1. ZrO₂(1̄11) (monoclinic, hydroxylated, bridging OH at 4.5 nm⁻²), Si atom (bonded to 2 H and 2 N, and to O of the surface) of intact adsorbed SiH2(NHtBu)2, surface concentration Γ = 0.75 nm⁻²: r²SCAN on r²SCAN+rVV10 geometries (remark: a bond of the surface opens) Bader effective charge of silicon in the ground state 2.99 e, final-state partial charge on Si from Bader analysis, including the charge of the core hole 2.62 e, adsorbate Bader electron gain in the core-hole state (overstates charge transfer) 0.33
2. HfSiO4 (space group I41/amd), P on Si's site next to Si on Hf's site, charge -1, atom: Si with 3 O at 1.85 to 2.03 Å, part of the defect: DFT-r2SCAN ground-state partial charge on silicon from Bader analysis 1.75 e, Si Bader charge variation ΔQ with respect to the perfect lattice -1.44 e
3. bare (001) surface of monoclinic HfO₂, Si atom (bonded to 4 Cl, and to 2 O of the surface) of intact adsorbed SiCl4, surface concentration Γ = 0.95 nm⁻²: r²SCAN on r²SCAN+rVV10 geometries (remark: the surface is metastable, as it has a lower form; at best metastable, as a reacted form is lower) Bader effective charge of silicon in the ground state 2.98 e, final-state partial charge on Si from Bader analysis, including the charge of the core hole 2.44 e, adsorbate Bader electron gain in the core-hole state (overstates charge transfer) 0.45
4. Si(100)-2×1 surface saturated with H–Si–Si–NH₂ dimers, all oriented the same way within a row, surface Si atom (bonded to N and 2 Si, and to O of the adsorbate; 1.5 Å below the adsorbate-free surface's top heavy atom) beside reacted hexafluoroacetylacetone (enol) (inserted into a surface Si-Si bond), surface concentration Γ = 0.85 nm⁻²: r²SCAN on r²SCAN+rVV10 geometries (remark: other products may be lower) Bader effective charge of silicon in the ground state 1.59 e, final-state partial charge on Si from Bader analysis, including the charge of the core hole 0.79 e
5. 4H-SiC, pair made of a P dopant on a C site and a B dopant on a C site, 4H polytype, charge 0, on the C site with 4 Si at 1.89 Å and the C site with 4 Si at 1.88 to 1.90 Å, atom: Si with 2 C at 1.86 to 1.87 Å, 1 B at 1.89 Å and 1 P at 2.15 Å, 1.9 Å from the defect: DFT-r2SCAN ground-state partial charge on silicon from Bader analysis 2.49 e, Si Bader charge variation ΔQ with respect to the perfect lattice -0.25 e
6. pristine Si₀.₅Ge₀.₅(100) with buckled dimers in a p(2×2) arrangement, surface Si atom (bonded to Si and 2 Ge, and to C of the adsorbate; 0.4 Å below the adsorbate-free surface's top heavy atom) beside reacted AlMe2Cl (split into CH3AlCl (on Ge and Si) and CH3 (on Si)), surface concentration Γ = 0.82 nm⁻²: r²SCAN on r²SCAN+rVV10 geometries (remark: one random arrangement of the alloy; other products may be lower) Bader effective charge of silicon in the ground state 0.93 e, final-state partial charge on Si from Bader analysis, including the charge of the core hole -0.20 e
7. InP, pair made of an In vacancy and a Si dopant on an In site, charge -2, atom: Si with 4 P at 2.23 to 2.31 Å, part of the defect: DFT-r2SCAN ground-state partial charge on silicon from Bader analysis 1.82 e
8. adsorbate-free CoSi₂(111) cut to expose an intact Si-Co-Si sandwich layer, surface Si atom (bonded to 3 Co and 2 Si, and to Cl of the adsorbate; 0.1 Å below the adsorbate-free surface's top heavy atom; one of 2 alike) beside intact adsorbed SnCl4, surface concentration Γ = 0.91 nm⁻²: r²SCAN on r²SCAN+rVV10 geometries (remark: partly dissociated, with a bond stretched by over 18%; at best metastable, as a reacted form is lower) Bader effective charge of silicon in the ground state 0.86 e, final-state partial charge on Si from Bader analysis, including the charge of the core hole -0.09 e
9. bare C54-TiSi2(001), surface Si atom (bonded to 2 Si and 4 Ti, and to C of the adsorbate; 0.1 Å above the adsorbate-free surface's top heavy atom; one of 2 alike) beside intact adsorbed C2H2, coverage 0.64 per nm²: r²SCAN on r²SCAN+rVV10 geometries (remark: the thin slab distorts; the surface is metastable, as it has a lower form) Bader effective charge of silicon in the ground state 0.25 e, final-state partial charge on Si from Bader analysis, including the charge of the core hole -0.37 e
10. silicon interstitial in amorphous Ru₅₀Ti₅₀, initial guess: largest voids, structure relaxed, mean across sites: DFT-r2SCAN (remark: a learned potential made the glass) atoms-in-molecules (AIM) charge on Si at the saddle of the easiest diffusion jump -0.34 e, V_Bader(Si) at the lowest-barrier saddle point 15.5 Å3, magnetic moment on Si at the transition state for the lowest-energy-barrier hop 0 μB, nearest-neighbor distance of Si at the saddle point of the lowest-barrier hop 2.33 Å
11. β-Si₃N₄(0001) surface with 6.0 NH₂ and 6.0 NH groups per nm², Si atom (in Cl4Si2; bonded to Cl and Si, and to N of the surface) of the adsorbed product of the step N-Si(SiCl3)Cl2* + H → N-Si(SiCl3)Cl* + HCl (earlier: Si2Cl6 binds at N-H and loses Cl as HCl; SiCl3 = trichlorosilyl), surface concentration Γ = 0.67 nm⁻²: r²SCAN on r²SCAN+rVV10 geometries (remark: the product may have lower forms; less sure, as electrons probably drifted into a level that the hole pulls down) final-state partial charge on Si from Bader analysis, including the charge of the core hole 0.99 e, local spin magnetic moment on Si in the core-hole state 0.16 μB, adsorbate Bader electron gain in the core-hole state (overstates charge transfer) 0.61